Computed values

At the r²SCAN with semicore states level, an O atom (bonded to 1 Ga and 3 Zn at 1.91 to 2.03 Å) in a-InGaZnO4 cooled at a rate of 3 × 10¹² K/s (defect-free, melt-quenched sample 8) (remark: such values missed their lab check; a learned potential made the glass) shows a C_Q (e²qQ/h) of ¹⁷O of 2.08 MHz. At the r²SCAN level, N_O in amorphous In-Ga-Zn-O (In:Ga:Zn = 4:1:1) (at the oxygen site whose three bonds to indium measured 2.11, 2.11 and 2.11 Å before defect formation) (remark: a learned potential made the glass; not checked against measurements, and a related check on crystals missed; the RPA puts such levels lower in energy; one site in one model; may include the glass's own relaxation) shows a (+1/−1) transition level below the conduction band of 0.86 eV. At the ωB97M-V//ωB97X-D3(BJ) level, the gas-phase dissociation SiMe(OMe) → SiMe + OCH3 (remark: not checked against measurements) shows a bond dissociation energy D_0 of 4.74 eV. At the LDA level, a parallel bilayer of ZrSe2 sliding from AbC AbC to AbC BcA stacking (stacking sequence read from the bottom up, capital letters denote anions) (remark: not checked against measurements; rough, as the gap is nearly or fully closed) shows a sliding barrier (out of AbC AbC stacking) of 57.19 meV per unit cell, a sliding barrier per area (out of AbC AbC stacking) of 4.800 meV/Å², a sliding barrier (out of AbC BcA stacking) of 0.35 meV per unit cell and a peak interlayer shear stress (out of AbC AbC stacking) of 751 MPa. At the r²SCAN+rVV10 level, a full inhibitor layer of 1,3-dimethylimidazol-2-ylidene (bound by IMe → C5H7N2* + ½ H2) on bare TiN(100) surface (1.78 nm² slab cell, inhibitor loading 3.4 molecules/nm²) shows a diameter of the largest gap after removing the most weakly bound molecule of 3.2 angstrom, a projected vdW area of the molecules per unit surface area, overlaps counted once of 0.92, a maximum pinhole diameter of 2.7 angstrom and an average adsorbate height above the surface (to the top atom of each molecule) of 5.4 angstrom. At the PBE0-D3(BJ)//ωB97X-D3(BJ) level, the gas-phase electron-impact dissociative ionization YCl2 + e⁻ → Cl⁺ + YCl + 2e⁻ (remark: not checked against measurements) shows a thermochemical threshold at 0 K of 18.07 eV. At the rev-vdW-DF2 level, the band of the Si-H stretch of SiH bonded to three C (mixed with the Si-H stretch of SiH3 bonded to C; the lower in wavenumber of 2 such; 2 modes per cell) at the reacting site after the step SiH4(g) → SiH3* + H* (at two bonded surface atoms (bare Si and bare C)) on otherwise hydrogen-covered (11-20) face of 4H-SiC (1.1 nm² supercell) (remark: the product may have lower forms) shows a mean internuclear distance r of the bonds taking part in the stretch of 1.501 angstrom. According to r²SCAN + Landauer transport, Mn solute at the Σ5 (310)[001] STGB in bcc Mo (on Mo sites, solute coverage 3.19 atoms/nm²) (remark: this method missed its lab check on pure metals' clean boundaries; the functionals differ widely on the added resistance; what a magnetic solute adds depends strongly on the functional; the functionals differ on the solute's moment; may not be converged) has a change in specific resistance relative to the clean grain boundary of 0.151 fΩ m², a resistance-area product of 0.819 fΩ m², a mean electron reflection probability of 50.2 % and a conductance per area from the Landauer formula of 0.6122 ×10¹⁵ S/m². At the PBEsol level, RuAl (CsCl prototype), Σ5 (310)[001] symmetric tilt GB, Cu on Al site (1 solute atom per 0.84 nm²) (remark: not checked against measurements) shows a change in ideal work of separation per segregant atom, Rice-Wang thermodynamic model, segregant at its most favourable site on either fracture surface (negative if embrittling) of 0.28 eV. According to scalar-relativistic LDA, an isolated neutral Ni–Hg atom pair (zero of energy at infinitely separated atoms, lowest electronic state obtained) (remark: not checked against measurements) has an interatomic potential at 0.35 Å of 7879.8 eV, an interatomic potential at 0.4 Å of 5364.3 eV, an interatomic potential at 0.45 Å of 3781.0 eV, an interatomic potential at 0.5 Å of 2724.1 eV, an interatomic potential at 0.6 Å of 1441.0 eV and an interatomic potential at 0.7 Å of 791.9 eV. At the rev-vdW-DF2 level, CH3N(CH3)CHC(CH3)O adsorbed on Ni-terminated δ-Ni2Si(100) (axes b < a < c) shows a net Bader charge of the adsorbate of -0.80 e, an adsorption-induced work function change at a coverage of one adsorbate per 1.05 nm² of -1.01 eV and a highest harmonic wavenumber of the adsorbate of 3060 cm-1. At the HSE06 ΔSCF on r²SCAN+rVV10 geometries level, an N atom (bonded to 2 C, and to Si of the surface) of intact adsorbed imidazole on amorphous SiO2 with 4.1 F per nm² (coverage 0.69 per nm²) (remark: not checked against measurements; one small patch, and a learned potential made the glass; the surface is metastable, as it has a lower form) shows a core-level N 1s binding-energy shift (relative to N bonded to 2 C in gaseous imidazole) of 2.39 eV. As measured, Si (Fd-3m) has a defect level below the conduction band of 0.07 eV (single crystal, for Re, acceptor, DLTS). According to r²SCAN, a Re_{Si} center in diamond cubic Si (lowest-energy structure taken separately for each charge) has a (0/−1) acceptor level above the valence band of 0.20 eV, a pressure coefficient of ε(0/-1) − EV of -9 meV/GPa and a pressure coefficient of EC − ε(0/-1) of -9 meV/GPa. At the r²SCAN level, the F_O defect in a-Ga-Zn-O (Ga/Zn = 1/1) (charge -1, as a fluoride ion, with two electrons trapped near it, with F bonded to Ga at 1.89 Å, Zn at 2.29 Å) (remark: a learned potential made the glass) shows a highest harmonic vibrational frequency of the defect atoms (host fixed) of 398 cm-1 and a net charge on that F (Bader partitioning) of -0.80 e. At the RPBE on PBEsol geometries level, Mn_Ti at an edge ⟨a⟩ dislocation with a prismatic glide plane in Ti (P6_3/mmc, no. 194) (slip vector 1/3⟨11-20⟩, slip plane (1-100), dislocation line parallel to [0001], linear defect density 1 per 9.2 Å) (remark: the same calculation in r2SCAN missed its lab check in other metals) shows a defect–dislocation binding energy, positive for attraction of 0.71 eV. At the r²SCAN level, an O atom (bonded to 4 Zn; to 3 Zn without the defect; 2.82 Å from the defect) at an O vacancy holding one H (charge -1; as H on metal; the missing O was bonded to 1 In and 3 Zn; nearest metals Zn at 1.6 Å, Zn at 1.8 Å, In at 2.0 Å, Zn at 2.1 Å and Zn at 3.5 Å) in amorphous In-Ga-Zn oxide (In:Ga:Zn = 1:1:4) (remark: such values missed their lab check; a learned potential made the glass; it may ionize in a larger cell; metals trap two of the electrons, and in HSE06 such forms are almost never as stable as charge +1) shows a C_Q (e²qQ/h) of ¹⁷O of 2.33 MHz and a η (EFG) of 0.66. According to HSE06 on r²SCAN geometries, an O atom (of a hydroxyl; neighbours Ga at 1.90 Å (which has 4 O), In at 2.12 Å (6 O); H at 1.004 Å; 1.0 Å from the defect) at interstitial H (charge -1; as a hydroxyl; nearest metals Ga at 2.5 Å, In at 2.5 Å, Ga at 2.6 Å, Ga at 3.0 Å and Ga at 3.0 Å) in amorphous In-Ga-Zn oxide (In:Ga:Zn = 2:3:1) (remark: such values missed their lab check; a learned potential made the glass; it may ionize in a larger cell; metals trap two of the electrons, and in HSE06 such forms are almost never as stable as charge +1) has a C_Q (e²qQ/h) of ¹⁷O of 6.10 MHz and a η (EFG) of 0.56. According to r²SCAN+rVV10, wurtzite Al0.67Sc0.33N with Ca on 2.08% of the cation sites and Hf on 2.08% of the cation sites (stress-free, one quasi-random Al30Sc16HfCaN48 cell, uniform polarization reversal through the layered hexagonal structure) has a mean anion–cation relative displacement of 1.027 angstrom and a path-averaged dynamical charge of the anion of -3.03 e. According to LDA, polar o-HfO2 with 6.25% of the cations replaced by Ce ((111) epitaxial film, +3% biaxial strain, alloy modeled by one Hf30Ce2O64 SQS) (remark: not checked against measurements) has an a lattice parameter of 5.265 angstrom, a lattice constant b of 5.074 angstrom and a unit-cell parameter c of 5.076 angstrom. According to transition-state theory on rev-vdW-DF2//r²SCAN+rVV10, the reaction O-H* + AlMe3 → O-AlMe2* + CH4 (AlMe3 = trimethylaluminium) on amorphous Al2O3 with 7.2×10¹⁴ OH/cm² (cell footprint 1.11 nm², gas pressure set to 10 Pa) (remark: this method missed its lab check on sticking probabilities; a lower path may exist; one patch of a glass that a learned potential made; the slab has a lower form) has a base-10 logarithm of the reverse rate coefficient in s⁻¹ at 250 °C of -6.5 and a log10 of the reactive sticking coefficient at 250 °C of 0.0. At the LAK on r²SCAN geometries level, an O atom (bonded to 3 In and 1 Ga; 2.57 Å from the defect) at interstitial H (charge -1; as H on metal; nearest metals In at 1.9 Å, In at 1.9 Å, Ga at 2.5 Å, Ga at 2.6 Å and In at 3.2 Å) in amorphous ternary oxide containing indium and gallium in a mole ratio of 2 to 1 (remark: such values missed their lab check; a learned potential made the glass; usually not the lowest form at this charge; includes a lasting rearrangement of the glass) shows a C_Q (e²qQ/h) of ¹⁷O of 2.26 MHz. According to r²SCAN ΔSCF on r²SCAN+rVV10 geometries, a surface Ru atom (bonded to O and 9 Ru, and to O of the adsorbate; 1.1 Å below the adsorbate-free surface's top heavy atom; one of 2 alike) beside intact adsorbed O3 on Ru(0001)-p(2×2)-O (θ = 1/4, hcp sites) (coverage 0.99 × 10¹⁴ cm⁻²) (remark: at best metastable, as a reacted form is lower) has a Ru 3d5/2 core-level binding energy (CLBE, Fermi-level reference, aligned to one measured peak) of 280.28 eV, a Ru 3d5/2 BE shift from the substrate signal of 0.29 eV, an initial-state Ru 3d5/2 chemical shift referenced to the substrate signal of 0.32 eV and a final-state component of the Ru 3d5/2 CLS (referenced to the substrate line) of -0.03 eV. According to r²SCAN, a free-standing 4.04 nm thick (100) film of Ir (Fm-3m) (21 atomic layers, 300 K, current along [011]) (remark: not checked against measurements; a lower magnetic state may have been missed) has a ballistic Landauer conductance per width of 88.5 G₀/nm, an area-normalized ballistic conductance of 1.69 ×10¹⁵ S/m², a ratio of ballistic conductance per cross-sectional area to that of the bulk of 0.845 and a relative conductivity σ/σ_bulk (constant-τ approximation, same τ for both) of 0.734. According to r²SCAN+rVV10, a 180° domain wall on the (010) plane of Pca2_1 HfO2 (same tetragonal pattern in both domains, no polar-layer offset, -3% strain along a and 0% along b, both perpendicular to the polarization) (remark: not checked against measurements) has a calculated E_gap (of a single domain, on the supercell's k-mesh) of 4.93 eV, a calculated E_gap (with the walls, on the supercell's k-mesh) of 4.84 eV, a valence band edge relative to the single-domain value of 0.09 eV and a ΔE_CBM (vs. single domain) of 0.00 eV.